First-principles data

alpha-gallium nitride, vacancy-Al pair (V<sub>Ga</sub>–Al<sub>Ga</sub>), charge -2, spin 1/2, about C1 symmetry, nucleus: Ga with 4 N at 1.94 to 1.96 Å, 4.74 Å from the atom with the most spin by PBEsol on HSE06 geometries (remark: the isotropic part lacks core polarization) -> isotropic hyperfine parameter a(⁶⁹Ga) 8.14 MHz, anisotropic part (A∥ − a<sub>iso</sub>)/2 of the ⁶⁹Ga hyperfine interaction 1.89 MHz